| Crystal | Space group | System | Theory | Result |
|---|---|---|---|---|
| BaAgZn2 | R3m | (11-20) surface, 11.2 Å film | HSE06 | vacuum work function 2.94 eV |
| perovskite-type CdGeO₃ | - | Si substituting for Ge (Si_{Ge}), 1 in every 8 substituted | PBEsol | computed largest spacing between adjacent energy levels near the Fermi level 1.280 eV; computed gap between the highest occupied and lowest unoccupied levels 1.280 eV |